Calculated properties

* H transfer from Rh(acac)2* to the Rh(211) surface to give Rh(CH₃C(O)CHC(CH₂)O)(acac)* + H*, acac: acetylacetonate: harmonic transition-state theory on optB88-vdW//rev-vdW-DF2 (remark: the same calculation in rev-vdW-DF2 missed its lab check on barriers) lg(k_fwd/s⁻¹) at 200 °C 8.1, lg(k_fwd/s⁻¹) at 300 °C 8.5, lg(k_fwd/s⁻¹) at 400 °C 8.8, log10 of the site-normalized backward rate constant in s⁻¹ at unit coverages, 300 °C 5.0
* oxidative addition of SiH₂Cl₂ to Rh(acac)(CO) to form Rh(SiH₂Cl)(acac)Cl(CO) in the gas phase, acac: acetylacetonate: r²SCAN-D4//ωB97X-D3(BJ) (remark: the same calculation in ωB97M-V missed its lab check on activation energies) enthalpy change at 298 K from the separated reactants to the singlet activated complex of step 2 of 2 -105.5 kJ/mol
* SiH2(NEt2)2 adsorbed on bare monoclinic HfO2(-111), molecular adsorption, coverage 0.57 nm⁻²: RPBE-D3//r²SCAN+rVV10 (remark: not checked against measurements) E_slab+ads − E_slab − E_ads,free -1.57 eV
* the aqueous cleavage of the Si-O bond of Si(OH)2F-OH by HF with H3O⁺, 3 further explicit waters, etchant at 1 mol/L, its parts already together, associative path: PBE0-D3(BJ)/SMD//B3LYP-D4 (remark: this method missed its lab check; the change with temperature is unreliable) base-10 logarithm of the per-bond Eyring rate in s⁻¹ at 80 °C and a pre-associated etchant concentration of 1 mol L⁻¹ 4.0
* cubic SiGe [No. 216], Ge knock-on, single 18.8 eV recoil along [0.17 -1 0.01] in a 144-atom cell at 0 K, 4-fold Si coordination, launched 48° from the vector to a bonded neighbour, initial line of flight passing 1.6 Å from the Si atom 4.3 Å ahead: r2SCAN (remark: not checked against measurements) total formation energy of the relaxed residual defects 6.86 eV
* gas-phase negative ion formation via e⁻ + WOCl → WO + Cl⁻: B2GP-PLYP-D3(BJ)//ωB97X-D3(BJ) (remark: not checked against measurements; a ground state's spin is unsure) thermochemical threshold at 0 K 0.96 eV
* otherwise H-covered Si(001)-2×1, reaction PH3(g) → PH2* + H* (dissociative adsorption) at neighbouring atoms of two dimers in one row (bare Si and bare Si), 2.36 nm² cell: rev-vdW-DF2//r²SCAN+rVV10 (remark: r2SCAN+rVV10 missed its lab check on barriers) forward reaction barrier from the adsorbed state 0.07 eV, apparent activation energy (TS relative to the separated reactants) -0.98 eV, Ea,rev 1.57 eV
* Cl adsorbed on clean W(110), coverage 7.1 nm⁻², surface unit cell of 0.85 nm²: r²SCAN+rVV10 mean QTAIM (Bader) atomic charge in the starting surface, surface W subsequently bonded to 1 added Cl -0.07 e, mean net atomic charge (Bader) after modification, surface W with 1 added Cl neighbours 0.21 e, average initial length of the W–W back bonds left unbroken by the modification, for surface W atoms that bond to 1 added Cl 2.717 angstrom, mean W–W back-bond length after modification, intact back bonds of surface W bonded to 1 added Cl 2.708 angstrom
* a-In–Ga–Zn–O with cation ratio In:Ga:Zn = 4:2:3, O atom (bonded to 2 In, 1 Ga and 1 Zn at 1.82 to 2.25 Å), defect-free quenched configuration #2: r2SCAN (remark: such values missed their lab check; a learned potential made the glass) ¹⁷O quadrupolar coupling constant C_Q -2.57 MHz, quadrupolar asymmetry parameter ηQ 0.78
* otherwise H-covered 4H-SiC(0001) with bilayer steps, reaction SiF4(g) → SiF3* + F* (dissociative adsorption) at two neighbouring atoms of a step's edge (bare C and bare C), 2.62 nm² cell: r²SCAN+rVV10 (remark: not checked against measurements) binding energy before reaction (negative if bound) -0.24 eV, energy change on going from the separated reactants to the product -0.78 eV
* reaction Mo(CH2CHCH2)Cp(CO)2* → Mo(CH2CHCH2)Cp(CO)* + CO* on Mo(110) precovered with 4.6 O per nm², 1.75 nm² surface supercell: harmonic transition-state theory on optB88-vdW//rev-vdW-DF2 (remark: the same calculation in rev-vdW-DF2 missed its lab check on clean surfaces' barriers; may be too fast, as any rise to the separated fragments isn't counted) lg(k_fwd/s⁻¹) at 200 °C 10.6, lg(k_fwd/s⁻¹) at 300 °C 11.0, lg(k_fwd/s⁻¹) at 400 °C 11.3, log10 γ (reaction probability per gas-phase collision with the surface, no blocking by the layer, 300 °C) 0.0
* gas-phase reaction SEt2 → SHEt + C2H4: ωB97M(2)//PBE0-D3(BJ) (remark: not checked against measurements) HTS − H_reactants at 298 K, single step 286.6 kJ/mol
* antiparallel-stacked heterobilayer of CdBr₂ atop InSe with the stacking sequence AbbA CbA, site letters run upward, cations lowercase and anions uppercase, layers constrained to equal in-plane lattice constants: optB86b-vdW (remark: not checked against measurements) E_VBM − E_vac (top side) -6.051 eV, E_CBM w.r.t. the vacuum above the top surface -4.557 eV
* hexagonal Y₃NiAl₃Ge₂ [No. 189], after r2SCAN structural relaxation: r2SCAN vF (Fermi-surface average) 4.53 ×10⁵ m/s
* surface dissociation step CH₂CH* + * → CH₂C* + H* on Co/Si-terminated CoSi₂(110): harmonic transition-state theory on optB88-vdW//rev-vdW-DF2 (remark: the same calculation in rev-vdW-DF2 missed its lab check on barriers) lg(k_fwd/s⁻¹) at 200 °C 1.4, lg(k_fwd/s⁻¹) at 300 °C 3.6, lg(k_fwd/s⁻¹) at 400 °C 5.2, log10 of the site-normalized backward rate constant in s⁻¹ at unit coverages, 300 °C 8.3
* bare Cu(111), reaction SiH2I2 → SiHI2* + H* at a full inhibitor layer of aniline (bound by aniline → C6H6N* + ½ H2; 5.4 per nm²), less one molecule per cell,, 1.48 nm² cell: optB88-vdW//r²SCAN+rVV10 (remark: not checked against measurements; the top may be a constrained point on the way into the layer) apparent barrier (transition state vs. separated reactants) 0.16 eV, increase in TS energy caused by the inhibitor, relative to the uninhibited surface, each at its best site 0.81 eV
* substrate-free 1L 2H-MoTe₂ with one Os adatom: r²SCAN+rVV10 (remark: the same atoms are lower as another defect; not checked against measurements) binding energy of the free neutral atom to the sheet (positive if bound) 2.88 eV
* Si₄₄N₆₂H₂₆ model of a-SiN:H with 20% hydrogen content, reaction Si-H + H2O → Si-OH + H2 of one molecule with one Si-H bond, lowest located in a site search for this bond type: r²SCAN on r²SCAN+rVV10 geometries (remark: barely checked against measurements; the glass is a bond-switching model; probably about 0.2 eV too low, to judge by coupled cluster on molecules) transition-state energy relative to the gas-phase molecule and pristine glass 0.83 eV
* interstitial O atom in the vicinity of the a-HfO₂/a-InGaZnO₄ interface, 0.5 Å into the amorphous HfO2 from interface 1, bonded to 1 O + 1 Zn at charge +2, bonded to 1 Hf + 1 In + 1 Zn at charge -2: HISS (remark: one site in one model; includes a wider rearrangement of the stack; the defect moves or rebonds away from this site; not converged with the cell's size; its depth differs with its charge; the same calculation in HSE06 missed its lab check) spacing of the (q/q−1) and (q+1/q) charge transition levels, U_eff = ε(q/q−1) − ε(q+1/q), at q = -1 -1.47 eV
* TMGa precursor adsorbed on a bare (110)-oriented NiAl substrate, coverage 1.08 per nm², reacted: split into GaC2H6 (on Ni) and CH3 (on Al and Ni), 1 Ga-C bond opened: r²SCAN+rVV10 (remark: this method missed its lab check) reactive adsorption energy E_ads vs. gas-phase adsorbate (more negative = stronger binding) -1.40 eV
* amorphous In-Ga oxide (In:Ga = 1:2), O atom (bonded to 2 In and 1 Ga at 1.86 to 2.17 Å), defect-free, quenched sample 1: r²SCAN with semicore states (remark: such values missed their lab check; a learned potential made the glass) ¹⁷O quadrupolar coupling constant C_Q 4.89 MHz
* the reaction cyclo[CH(Si)CHCHCHCH]* → (Cp)* + Si* on Si-terminated C49-TiSi2(021) (axes a < c < b): r²SCAN+rVV10//rev-vdW-DF2 (remark: the same calculation in rev-vdW-DF2 missed its lab check) ETS − EIS, with the adsorbed reactant as initial state 0.63 eV
* exchange reaction MoO₂Br₂(g) + SiH₂Cl₂(g) → MoO₂BrCl(g) + SiH₂BrCl(g): transition-state theory with Eckart tunneling on ωB97M-V//ωB97X-D3(BJ) (remark: not checked against measurements) log10(k∞/cm³ molecule⁻¹ s⁻¹) at 100 °C -30.1, log10(k∞/cm³ molecule⁻¹ s⁻¹) at 200 °C -26.9, log10(k∞/cm³ molecule⁻¹ s⁻¹) at 300 °C -24.8, log10(k∞/cm³ molecule⁻¹ s⁻¹) at 400 °C -23.3
* cyclo[C(CHC)CHCHCHCH](ads) + O(ads) → cyclo[C(CHC)CCHCHCH](ads) + OH(ads) on Ir(111): harmonic transition-state theory on rev-vdW-DF2 (remark: this method missed its lab check on barriers; the barrier may be too low, as DFT didn't follow the whole path) log10 k_fwd (s⁻¹ per site, unit coverages) at 200 °C -1.6, log10 k_fwd (s⁻¹ per site, unit coverages) at 300 °C 1.0, log10 k_fwd (s⁻¹ per site, unit coverages) at 400 °C 2.8, log10 of the site-normalized backward rate constant in s⁻¹ at unit coverages, 300 °C 7.5
* HF/α-Al₂O₃(0001) adsorption system (15.3 molecules nm⁻², initially clean surface), surface unit cell of 1.37 nm²: r²SCAN+rVV10 (remark: a rebuilt layer, which a real surface needn't reach) change in vacuum level on surface modification, aligned to the potential in the slab interior 1.19 eV
* a-In–Ga–Zn–O with cation ratio In:Ga:Zn = 4:1:1, Ga atom (bonded to 4 O; 2.07 Å from the defect) at an O vacancy (charge +2; the missing O was bonded to 3 In and 1 Ga; nearest metals Ga at 2.1 Å, In at 2.5 Å, In at 2.5 Å, In at 2.6 Å and Zn at 2.8 Å): r2SCAN (remark: such values missed their lab check; a learned potential made the glass; the sign means little, as η is near 1) ⁷¹Ga C_Q 20.4 MHz, quadrupolar asymmetry parameter ηQ 0.96
* Co substituting for Ru at the Σ3 (112)[11̄0] symmetric tilt grain boundary in CsCl-type RuAl, with 4.59 solute atoms per square nanometre: r²SCAN + Landauer transport (remark: this method missed its lab check on pure metals' clean boundaries; the solute changed the boundary's structure; what a magnetic solute adds depends strongly on the functional; may not be converged) spin-up specific resistance 3.09 fΩ m², specific resistance for spin-down electrons 2.59 fΩ m²
* Cu on N's site in free-standing monolayer h-BN: r²SCAN+rVV10 (remark: the conduction band edge is a weakly bound state; such values missed their lab check) charge-state transition level (2+/+) under the CBM 6.43 eV, charge-state transition level (+/0) under the CBM 4.04 eV, charge-state transition level (0/-) under the CBM 0.78 eV
* Si-terminated (112) slab of tetragonal MoSi₂ with Ta substituted at one Si site 2.5 Å below the surface: RPBE on rescaled rev-vdW-DF2 geometries (remark: the same calculation in rev-vdW-DF2 missed its lab check on pure metals) substitution energy E_sub (Ta on the Si site, elemental solid reference states) 1.23 eV, solute segregation energy (zero at the corresponding site 4.4 Å deep, negative where this site is more stable) -0.32 eV
* the reaction CH3CCH3* → CH3CCH2* + H* on N/Ti-terminated TiN(100): harmonic transition-state theory on optB88-vdW//rev-vdW-DF2 (remark: the same calculation in rev-vdW-DF2 missed its lab check on barriers) lg(k_fwd/s⁻¹) at 200 °C 5.5, lg(k_fwd/s⁻¹) at 300 °C 7.1, lg(k_fwd/s⁻¹) at 400 °C 8.2, log10 of the site-normalized backward rate constant in s⁻¹ at unit coverages, 300 °C 5.6
* polar orthorhombic (Pca21) Hf0.5Zr0.5O2 with Ce on 6.25% of the cation sites, (111) film at +3% biaxial strain, one quasi-random Hf15Zr15Ce2O64 cell, uniform polarization reversal with oxygen crossing the cation planes, through Pbcm: r²SCAN+rVV10 (remark: not checked against measurements) ΔEsw (switching barrier) 168.6 meV per formula unit, energy of the switched state relative to the initial state, with the dopant sites unchanged -10.3 meV per formula unit, spontaneous polarization Ps (half the switched charge along c) 76.1 μC cm⁻², out-of-plane spontaneous polarisation 42.9 μC cm⁻²
* gaseous Sb(SH), name: (sulfanyl)antimony: B2GP-PLYP-D3(BJ)//ωB97X-D3(BJ) (remark: the singlet is spin-contaminated, so the true gap is probably about twice this) E(singlet) − E(triplet) 0.24 eV